We ran r²SCAN+rVV10 on Bi2 Cs1 Tl4 [Pnnm] and found that its magnetic moment is 0.00 μB per atom.

When L12 YPt<sub>3</sub> is calculated with r²SCAN, the magnetic moment is 0.00 μB per atom.

When Co1 H1 Si1 Zr1 [P4/nmm] is calculated with r²SCAN, the magnetic moment is 0.00 μB per atom.

We ran r²SCAN on NbPt6Cd [P4/mmm] and found that its magnetic moment is 0.00 μB per atom.

When ordered Mg<sub>0.75</sub>Zn<sub>0.25</sub>S [P-43m] is calculated with HSE06, the magnetic moment is 0.00 μB per atom.

When As2 Ca1 Sn1 [I-42d] is calculated with HSEsol, the magnetic moment is 0.00 μB per atom.

We ran r²SCAN on B2 Ni3 Sc1 [Imma] and found that its magnetic moment is 0.00 μB per atom.

When Ca23GaSn4O32 [Cm] is calculated with r²SCANh (remark: the magnetic order is undecided), the magnetic moment is 0.02 μB per atom.

We ran r²SCAN on AgC3ON3 [Pbca] and found that its magnetic moment is 0.00 μB per atom.

When Al35 As18 P18 Ti1 [Pm] is calculated with r²SCANh (remark: the magnetic order is undecided), the magnetic moment is 0.01 μB per atom.

We ran r²SCAN+U on Ba3 Hf2 O7 [I4/mmm] and found that its magnetic moment is 0.00 μB per atom.

We ran r²SCAN+rVV10 on AuSb [Fm-3m] and found that its magnetic moment is 0.00 μB per atom.

We ran r²SCAN+rVV10 on Y6GaS4 [Cmcm] and found that its magnetic moment is 0.00 μB per atom.

We ran r²SCAN on thorium digermanide [Cmmm] and found that its magnetic moment is 0.00 μB per atom.

We ran r²SCAN on Au1 Cu1 S1 Se2 Si1 Te1 Zn1 [P2<sub>1</sub>] and found that its magnetic moment is 0.00 μB per atom.

When MgHg2Se3 [Imm2] is calculated with r²SCAN+rVV10, the magnetic moment is 0.00 μB per atom.